r2SCAN-D4//ωB97X-D3(BJ) predicts that the gas-phase bond fission of AsOCl yielding AsO + Cl (remark: not checked against measurements) has a ΔE_diss(0 K) of 3.54 eV.

ωB97M-V//ωB97X-D3(BJ) gives the gas-phase dissociation WO2H → WO2 + H (remark: not checked against measurements; spin-contaminated) a ΔE_diss(0 K) of 3.32 eV.

CCSD(T)//ωB97X-D3(BJ) gives the unimolecular gas-phase decomposition of HfCl(NH3) to HfCl + NH3 (remark: not checked against measurements) a ΔE_diss(0 K) of 1.05 eV.

CCSD(T)//ωB97X-D3(BJ) gives the gas-phase bond fission of TiBr4 yielding TiBr3 + Br (remark: not checked against measurements; some of this molecule's thresholds have a large triples correction) a ΔE_diss(0 K) of 3.35 eV.

B2GP-PLYP-D3(BJ)//ωB97X-D3(BJ) gives the gas-phase bond fission of CH2FI yielding CH2I + F (remark: not checked against measurements) a ΔE_diss(0 K) of 4.52 eV.

ωB97M-V//ωB97X-D3(BJ) predicts that the unimolecular gas-phase decomposition of BF2(NH3) to BF2 + NH3 (remark: not checked against measurements) has a ΔE_diss(0 K) of 0.75 eV.

r2SCAN-D4//ωB97X-D3(BJ) gives the gas-phase dissociation SbCl2(SMe) → SbCl(SMe) + Cl (remark: not checked against measurements) a ΔE_diss(0 K) of 3.39 eV.

CCSD(T)//ωB97X-D3(BJ) gives the gas-phase bond fission of CrO3 yielding CrO2 + O (remark: not checked against measurements; some of this molecule's thresholds have a large triples correction) a ΔE_diss(0 K) of 4.88 eV.

PBE0-D3(BJ)//ωB97X-D3(BJ) predicts that the gas-phase diatomic BI dissociating to B + I (remark: not checked against measurements) has a ΔE_diss(0 K) of 3.48 eV.

B2GP-PLYP-D3(BJ)//ωB97X-D3(BJ) gives the gas-phase dissociation Ni(CO)3(CNMe) → Ni(CO)3 + CNMe (CNMe: methyl isocyanide) (remark: not checked against measurements) a ΔE_diss(0 K) of 1.87 eV.

ωB97M-V//ωB97X-D3(BJ) predicts that the gas-phase dissociation GeH2MeCl → GeH2Me + Cl (remark: not checked against measurements) has a ΔE_diss(0 K) of 4.25 eV.

r2SCAN-D4//ωB97X-D3(BJ) predicts that the gas-phase dissociation BMe2(OH2) → BMe(OH2) + CH3 (remark: not checked against measurements; a ligand is only loosely held, with no true bond) has a ΔE_diss(0 K) of 3.46 eV.